Crystal  Space group  Case  Functional  Remark  Net spin moment of the cell [μB]  Largest spin moment on one atom [μB]
beta-MoMgO4  C2/m, no. 12  Sn-on-Mo substitution (SnMo) (site 2 of 2), 1/4 substitution  DFT-PBEsol  -  2  0.517
CsAgAu2Se2  C2/m  neutral Ag vacancy, 36-atom cell  r²SCAN+D3(BJ)  doubtful: the moment doesn't fit the electron count, so bands are partly filled on this k-mesh  0.670  0.113